First-principles data

We ran LAK ΔSCF on r2SCAN geometries on an O atom (bonded to 3 Hf at 1.98 to 2.13 Å; 3.4 Å from the defect's centre; 4.3 Å into the monoclinic HfO2(001) from the electrode's outer plane) at Nb on Hf's site (2.2 Å into the monoclinic HfO2(001) from the electrode's outer plane) in a stack of (001)-oriented monoclinic HfO$_2$ between (001)-oriented Ti$_3$AlC electrodes (remark: atoms' shifts narrowly missed their lab check; one small model of the interface; the stack's own moments are left out; the shift's zero is unsure by a few tenths of an eV) and found that its O 1s XPS chemical shift relative to the average binding energy 3–5.5 Å from the metal electrode in defect-free monoclinic HfO$_2$(001) is -0.64 eV.
When a surface O atom (bonded to Ga and In, and to In of the adsorbate; 0.1 Å below the adsorbate-free surface's top heavy atom) beside adsorbed InCp (with a ligand detached from its metal) on bare non-crystalline InGaZnO$_4$ (at a coverage of 0.86/nm²) is calculated with HSE06 ΔSCF on r2SCAN+rVV10 geometries (remark: its lab check passed, but had no case like this; one small patch, and a learned potential made the glass; partly dissociated, with a bond stretched by over 18%), the ΔBE(O 1s) vs. the substrate peak is 0.22 eV.
When the H-H pair (H$_\text{i}$–H$_\text{i}$) in A-lanthana (charge 0, atom: O with 4 La at 2.33 to 2.46 Å, 2.4 Å from the defect) is calculated with r2SCAN ΔSCF (remark: such values missed their lab check), the O 1s core-level shift relative to the same site in the perfect crystal is -0.06 eV, the ΔE$_B$(O 1s) relative to the perfect-crystal O site average is 0.08 eV, the initial-state component of the oxygen 1s XPS chemical shift, referenced to the same crystallographic site in the defect-free host is -0.06 eV and the final-state term of the O 1s CLS (referenced to the equivalent site in the defect-free bulk) is 0.00 eV.
When an O atom (in OH; bonded to H, and to 3 Rh of the surface) of the adsorbed product of the step H2O → OH* + H* (H2O dissociates at a bond to H) on bare Rh(111) (coverage 1.01 per nm²) is calculated with PBEsol ΔSCF on r2SCAN+rVV10 geometries (remark: not checked against measurements; the product may have lower forms), the E$_B$(O 1s) + Φ(adsorbate-free surface) − E$_B$(O 1s of O bonded to 2 H in gas-phase H$_2$O) is -3.23 eV.
When Ir on the Ga site in β-gallium(III) oxide [C2/m, #12] (charge 0, on the Ga site with 6 O at 1.94 to 2.07 Å, atom: O with 3 Ga at 1.88 to 2.06 Å and 1 Ir at 2.08 Å, 2.1 Å from the defect) is calculated with PBEsol ΔSCF on r2SCAN geometries (remark: such values missed their lab check), the O 1s core-level shift relative to the same site in the perfect crystal is 0.31 eV and the ΔE$_B$(O 1s) relative to the perfect-crystal O site average is 0.42 eV.
When an O atom (bonded to 2 Si at 1.62 to 1.65 Å with an angle of 119°; 2.7 Å from the defect's centre; 6.0 Å into the amorphous SiO2 from the other interface) at an O vacancy (charge 0; 7.6 Å into the amorphous SiO2 from the interface) in a stack of amorphous SiO$_2$ on single-layer MoS$_2$ is calculated with PBEsol ΔSCF on HSE06+D3(BJ) geometries (remark: atoms' shifts narrowly missed their lab check; one small model of the interface), the ΔE$_B$(O 1s) relative to the same atom in the defect-free system is -0.34 eV, the initial-state O 1s binding energy shift relative to the same atom in the defect-free structure is -0.07 eV and the final-state relaxation contribution to the O 1s BE shift vs. the same atom with no defect is -0.27 eV.
When an O atom (neighbours Zn at 2.06 Å (which has 4 O), In at 2.14 Å (3 O), In at 2.18 Å (6 O), In at 2.22 Å (6 O); 2.82 Å from the defect) at an O vacancy holding one H (charge -1; as H on metal; the missing O was bonded to 3 In; nearest metals In at 1.8 Å, In at 2.1 Å, In at 2.7 Å, In at 3.5 Å and In at 3.6 Å) in amorphous InZnO_x (In/Zn = 2/1) is calculated with LAK ΔSCF on r2SCAN geometries (remark: not checked against measurements; a learned potential made the glass; it may ionize in a larger cell; metals trap two of the electrons, and in HSE06 such forms are almost never as stable as charge +1; without the cell's charged background, about 0.2 eV higher per unit of positive charge), the O 1s BE shift vs. mean O BE of the defect-free film is -0.01 eV.
We ran PBEsol ΔSCF on HSE06 geometries on an O atom (bonded to 1 N at 1.54 Å and 2 Al at 1.79 to 1.80 Å; bonded to the added N; 4.3 Å into the amorphous Al2O3 from the interface) at an O vacancy with added N (charge +1; 5.2 Å into the amorphous Al2O3 from the interface) in a stack of a-Al$_2$O$_3$-coated a-In$_3$GaZn$_2$O$_8$ (remark: atoms' shifts narrowly missed their lab check; one small model of the interface; includes a wider rearrangement of the stack; a final state kept from drawing electrons into an empty level) and found that its O 1s XPS peak shift toward higher binding energy from the average position inside the amorphous Al$_2$O$_3$ before the defect is introduced is 1.32 eV, its initial-state (IS) core-level shift ΔE$_{IS}$ of O 1s, with the mean binding energy inside the defect-free amorphous Al$_2$O$_3$ taken as zero is 1.69 eV and its core-hole relaxation contribution to the O 1s chemical shift vs. the defect-free a-Al$_2$O$_3$ interior average is -0.37 eV.
We ran HSE06 ΔSCF on an O atom (bonded to 3 Al at 1.79 to 1.94 Å; 2.8 Å from the defect's centre; 4.5 Å into the amorphous Al2O3 from the interface) at an O vacancy with added N (charge -1; 2.6 Å into the amorphous Al2O3 from the interface) in a stack of amorphous Al2O3 on amorphous InGaZnO4 (remark: atoms' shifts narrowly missed their lab check; one small model of the interface; includes a wider rearrangement of the stack) and found that its O 1s XPS peak shift toward higher binding energy from the average position inside the amorphous Al$_2$O$_3$ before the defect is introduced is -0.18 eV.
We ran HSE06 ΔSCF on r2SCAN geometries on Sc on Y's site in cubic Y2O3 [Ia-3] (charge 0, on the Y site with 6 O at 2.28 Å, atom: O with 1 Sc at 2.18 Å and 3 Y at 2.26 to 2.33 Å, 2.2 Å from the defect) (remark: such values missed their lab check) and found that its O 1s core-electron binding energy shift (ΔCEBE) relative to the pristine lattice is -0.06 eV.
We ran r2SCAN ΔSCF on an O atom (neighbours Ga at 1.83 Å (which has 4 O), Ga at 1.88 Å (4 O), Ga at 1.92 Å (4 O); 2.42 Å from the defect) at an O vacancy (charge +2; the missing O was bonded to 3 Ga; nearest metals Ga at 2.2 Å, Ga at 2.6 Å, Ga at 2.9 Å, Ga at 3.1 Å and Ga at 3.1 Å) in amorphous InGaO_x (In/Ga = 1/5) (remark: not checked against measurements; a learned potential made the glass; without the cell's charged background, about 0.2 eV higher per unit of positive charge) and found that its O 1s BE shift vs. mean O BE of the defect-free film is 1.31 eV.
We ran r2SCAN ΔSCF on an O atom (of a hydroxyl; neighbours In at 2.21 Å (which has 6 O), In at 2.24 Å (6 O), In at 2.25 Å (6 O); H at 0.969 Å; 0.97 Å from the defect) at two interstitial H from a split H2 (charge 0; as one H on metal and a hydroxyl; the metals nearest to either H are In at 1.7 Å, In at 2.7 Å, In at 2.8 Å, In at 2.9 Å and In at 3.2 Å) in amorphous In2O3 (remark: a learned potential made the glass; includes a lasting rearrangement of the glass) and found that its O 1s BE shift vs. mean O BE of the defect-free film is 1.90 eV.
When an O atom (neighbours Ga at 1.82 Å (which has 4 O), Zn at 1.95 Å (5 O), Zn at 2.06 Å (4 O), In at 2.14 Å (6 O)) in amorphous phase of In-Ga-Zn-O with 2:1:3 cation stoichiometry (no defects, quench #5) is calculated with HSE06 ΔSCF on r2SCAN geometries (remark: not checked against measurements; a learned potential made the glass), the O 1s BE shift vs. mean O BE of the defect-free film is 0.28 eV.
We ran r2SCAN ΔSCF on r2SCAN+rVV10 geometries on an O atom (bonded to C and Hf; accepting an H bond from O; one of 4 alike) of intact adsorbed Hf(OEt)4 on hydroxylated α-Al2O3(0001), with 15.3 bridging OH per nm² (coverage 0.73 per nm²) (remark: not checked against measurements) and found that its core-level O 1s binding-energy shift (relative to O bonded to C and Hf in gaseous Hf(OEt)4, a mean over 4 such atoms) is -0.83 eV, its initial-state part of the O 1s shift (relative to O bonded to C and Hf in gaseous Hf(OEt)4, a mean over 4 such atoms) is 0.05 eV and its final-state (screening) part of the O 1s shift (relative to O bonded to C and Hf in gaseous Hf(OEt)4, a mean over 4 such atoms) is -0.88 eV.
When an O atom (in HO4Ru; bonded to Ru, and to 2 Ge of the surface) of reacted RuO4 (turned into HO4Ru (with H from the slab, on Ge)) on Ge(100)-(2×1):H,OH with one of each on every dimer and all OH along the same edge of the row (at a coverage of 0.78/nm²) is calculated with PBEsol ΔSCF on r2SCAN+rVV10 geometries (remark: not checked against measurements; other products may be lower), the O 1s XPS chemical shift referenced to the O atom bonded to Ru in the free RuO$_4$ molecule is -3.80 eV.
We ran RPBE ΔSCF on r2SCAN+rVV10 geometries on an O atom (bonded to N, and to Cu of the surface) of intact adsorbed N2O on bare Cu(100) (coverage 0.99 per nm²) (remark: not checked against measurements; at best metastable, as a reacted form is lower) and found that its O 1s binding energy shift relative to O bonded to N in gas-phase N$_2$O (work function of the adsorbate-free surface added) is -7.06 eV.
We ran HSE06 ΔSCF on r2SCAN+rVV10 geometries on an O atom (bonded to C, and to Hf of the surface) of intact adsorbed CoCp(CO)2 on clean (001) face of HfO$_2$ in the monoclinic phase (at a coverage of 0.95/nm²) (remark: not checked against measurements; the surface is metastable, as it has a lower form; a bond of the surface opens; less sure, as electrons probably drifted into a level that the hole pulls down) and found that its core-level O 1s binding-energy shift (relative to O bonded to C in gaseous CoCp(CO)2) is -2.02 eV.
When an O atom (of a hydroxyl; neighbours Ga at 1.93 Å (which has 4 O), Zn at 2.09 Å (4 O); H at 0.971 Å; 0.97 Å from the defect) at interstitial H (charge +1; as a hydroxyl; nearest metals Ga at 2.5 Å, Zn at 2.6 Å, In at 3.0 Å, Zn at 3.0 Å and Zn at 3.1 Å) in amorphous In-Ga-Zn oxide (In:Ga:Zn = 1:3:6) is calculated with LAK ΔSCF on r2SCAN geometries (remark: a learned potential made the glass; without the cell's charged background, about 0.2 eV higher per unit of positive charge), the O 1s BE shift vs. mean O BE of the defect-free film is 2.26 eV.
We ran PBEsol ΔSCF on r2SCAN geometries on the P-vacancy pair (P$_\text{Si}$–V$_\text{Hf}$) in hafnon (hafnium silicate) (charge -3, atom: O with 1 P at 1.50 Å and 1 Hf at 2.09 Å, 1.5 Å from the defect) (remark: such values missed their lab check) and found that its O 1s core-electron binding energy shift (ΔCEBE) relative to the pristine lattice is -0.58 eV.
When an O atom (of a hydroxyl; neighbours Zn at 2.06 Å (which has 4 O), In at 2.21 Å (5 O), In at 2.46 Å (6 O); H at 0.972 Å; 0.97 Å from the defect) at an O vacancy holding two H (charge +2; as one H on metal and a hydroxyl; the missing O was bonded to 3 In; nearest metals In at 2.0 Å, In at 2.1 Å, In at 2.3 Å, Zn at 3.4 Å and In at 3.6 Å) in amorphous In-Zn oxide (In:Zn = 5:1) is calculated with LAK ΔSCF on r2SCAN geometries (remark: a learned potential made the glass; without the cell's charged background, about 0.2 eV higher per unit of positive charge), the O 1s BE shift vs. mean O BE of the defect-free film is 2.02 eV.
When an O atom (of a hydroxyl; neighbours In at 2.12 Å (which has 6 O), In at 2.26 Å (6 O); H at 0.976 Å; 0.98 Å from the defect) at interstitial H (charge +1; as a hydroxyl; nearest metals Ga at 2.5 Å, In at 2.6 Å, In at 2.7 Å, In at 2.8 Å and In at 2.8 Å) in amorphous phase of In-Ga-Zn-O with 3:2:1 cation stoichiometry is calculated with LAK ΔSCF on r2SCAN geometries (remark: a learned potential made the glass; without the cell's charged background, about 0.2 eV higher per unit of positive charge), the O 1s BE shift vs. mean O BE of the defect-free film is 1.25 eV.
We ran PBEsol ΔSCF on r2SCAN+rVV10 geometries on an O atom (in C6H19N3OTa; bonded to H and Ta; accepting an H bond from O, donating an H bond to O) of the adsorbed product of the step O-Ta(NMe2)4* + H2O → O-Ta(NMe2)3(OH)* + HNMe2 (earlier: Ta(NMe2)5 binds at O-H and loses NMe2 as HNMe2) on amorphous Ta$_2$O$_5$ with a surface OH density of 4.7 nm⁻² (at a coverage of 0.79/nm²) (remark: not checked against measurements; one small patch, and a learned potential made the glass; the surface is metastable, as it has a lower form; the product may have lower forms) and found that its O 1s CLS relative to O coordinated to 2 H in an isolated H$_2$O molecule is -3.93 eV.
When an O atom (bonded to 2 Hf at 2.01 to 2.04 Å and 1 Ti at 2.14 Å; 3.0 Å from the defect's centre; 2.1 Å into the monoclinic HfO2(010) from the electrode's outer plane) at Al on Hf's site (3.3 Å into the monoclinic HfO2(010) from the electrode's outer plane) in a stack of m-HfO$_2$(010) with TiN(001) top and bottom electrodes is calculated with LAK ΔSCF on r2SCAN geometries (remark: atoms' shifts narrowly missed their lab check; one small model of the interface; the stack has a lower, rebuilt form; the shift's zero is unsure by a few tenths of an eV), the O 1s XPS chemical shift relative to the average binding energy 3–5.5 Å from the metal electrode in defect-free monoclinic HfO$_2$(010) is -0.51 eV.
We ran HSE06 ΔSCF on r2SCAN geometries on an O atom (neighbours Ga at 1.88 Å (which has 3 O), In at 2.05 Å (5 O), In at 2.18 Å (6 O); 2.96 Å from the defect) at an O vacancy (charge 0; the missing O was bonded to 1 In, 1 Ga and 1 Zn; nearest metals Ga at 1.4 Å, Zn at 1.6 Å, In at 2.1 Å, Zn at 3.3 Å and Zn at 3.4 Å) in amorphous phase of In-Ga-Zn-O with 5:1:3 cation stoichiometry (remark: not checked against measurements; a learned potential made the glass) and found that its O 1s BE shift vs. mean O BE of the defect-free film is -0.30 eV.
When an O atom (of a hydroxyl; neighbours Zn at 2.01 Å (which has 4 O), In at 2.21 Å (5 O), Zn at 2.23 Å (4 O); H at 0.971 Å; 0.97 Å from the defect) at interstitial H (charge +1; as a hydroxyl; nearest metals Zn at 2.4 Å, In at 2.5 Å, Zn at 2.6 Å, Ga at 2.8 Å and Zn at 3.5 Å) in amorphous phase of In-Ga-Zn-O with 1:3:2 cation stoichiometry is calculated with r2SCAN ΔSCF (remark: a learned potential made the glass; without the cell's charged background, about 0.2 eV higher per unit of positive charge), the O 1s BE shift vs. mean O BE of the defect-free film is 1.46 eV.
We ran PBEsol ΔSCF on r2SCAN+rVV10 geometries on an O atom (in a molecule with no bond to the surface; bonded to H and C; donating an H bond to O) of intact adsorbed 2,2,6,6-tetramethyl-3,5-heptanedione (enol) on β-Si$_3$N$_4$(0001) surface with 6.0 NH$_2$ and 6.0 NH groups per nm² (at a coverage of 0.67/nm²) (remark: not checked against measurements) and found that its core-level O 1s binding-energy shift (relative to O bonded to H and C in gaseous Hthd) is -0.70 eV.
We ran LAK ΔSCF on r2SCAN geometries on a hydroxyl's O at interstitial H (charge -1; with two electrons trapped on metals) in amorphous phase of In-Ga-Zn-O with 2:1:2 cation stoichiometry (remark: a learned potential made the glass; without the cell's charged background, about 0.2 eV higher per unit of positive charge; most sites may ionize in a larger cell; some sites aren't minima in HSE06; most sites include a lasting rearrangement of the glass; most sites are probably less stable than at charge +1) and found that its average O 1s binding energy of the 6 sites bonded to 1 In and 2 Zn minus the average for O in the defect-free film is 1.11 eV.
When an O atom (bonded to 3 Al at 1.72 to 1.91 Å; 4.0 Å from the defect's centre; 3.4 Å into the amorphous Al2O3 from the interface at the N face (000-1) of GaN) at interstitial H (charge -1; 5.2 Å into the amorphous Al2O3 from the interface at the Ga face (0001) of GaN) in a stack of Al$_2$O$_3$/GaN(0001) interface is calculated with PBEsol ΔSCF on HSE06 geometries (remark: atoms' shifts narrowly missed their lab check; one small model of the interface; the glass has partly ordered; atoms move off their sites), the O 1s XPS peak shift toward higher binding energy from the average position inside the amorphous Al$_2$O$_3$ before the defect is introduced is -0.91 eV, the initial-state (IS) core-level shift ΔE$_{IS}$ of O 1s, with the mean binding energy inside the defect-free amorphous Al$_2$O$_3$ taken as zero is -0.81 eV and the core-hole relaxation contribution to the O 1s chemical shift vs. the defect-free a-Al$_2$O$_3$ interior average is -0.10 eV.
When an O atom (neighbours Zn at 1.93 Å (which has 4 O), Zn at 1.98 Å (4 O), Zn at 1.99 Å (4 O), In at 2.39 Å (5 O); 2.51 Å from the defect) at interstitial H (charge -1; as H on metal; nearest metals In at 1.8 Å, In at 2.1 Å, Zn at 2.2 Å, Zn at 2.4 Å and Zn at 3.2 Å) in amorphous phase of In-Ga-Zn-O with 1:1:4 cation stoichiometry is calculated with HSE06 ΔSCF on r2SCAN geometries (remark: not checked against measurements; a learned potential made the glass; usually not the lowest form at this charge; without the cell's charged background, about 0.2 eV higher per unit of positive charge), the O 1s BE shift vs. mean O BE of the defect-free film is -0.43 eV.
When an O atom (bonded to 4 Hf at 2.05 to 2.30 Å; 2.5 Å from the defect's centre; 3.4 Å into the amorphous HfO2 from the interface) at an O vacancy (charge +2; 2.7 Å into the amorphous HfO2 from the interface) in a stack of HfO$_2$ film on the Si(001) substrate is calculated with HSE06 ΔSCF (remark: atoms' shifts narrowly missed their lab check; one small model of the interface; includes a wider rearrangement of the stack; atoms move off their sites), the ΔE$_B$(O 1s) relative to the same atom in the defect-free system is 0.76 eV.
We ran HSE06 ΔSCF on an O atom (bonded to 1 Ga at 1.88 Å, 2 Zn at 1.97 to 2.02 Å and 1 Hf at 2.30 Å; 2.6 Å from the defect's centre; 0.8 Å into the amorphous InGaZn4O7 from the interface) at an O vacancy with added F (charge +1; 1.8 Å into the amorphous HfO2 from the interface) in a stack of amorphous HfO2 on amorphous InGaZn4O7 (remark: atoms' shifts narrowly missed their lab check; one small model of the interface) and found that its ΔE$_B$(O 1s) relative to the same atom in the defect-free system is 0.33 eV.
We ran PBEsol ΔSCF on HSE06 geometries on an O atom (bonded to 1 Zn at 1.99 Å and 3 In at 2.10 to 2.27 Å; 0.2 Å from the defect's centre; 4.1 Å into the amorphous In3GaZn2O8 from the interface) at an O vacancy (charge +2; 4.0 Å into the amorphous In3GaZn2O8 from the interface) in a stack of a-HfO$_2$-coated a-In$_3$GaZn$_2$O$_8$ (remark: atoms' shifts narrowly missed their lab check; one small model of the interface; atoms move off their sites; the defect has rebonded away from its first site) and found that its ΔE$_B$(O 1s) relative to the same atom in the defect-free system is 1.40 eV, its initial-state O 1s binding energy shift relative to the same atom in the defect-free structure is 1.34 eV and its final-state relaxation contribution to the O 1s BE shift vs. the same atom with no defect is 0.06 eV.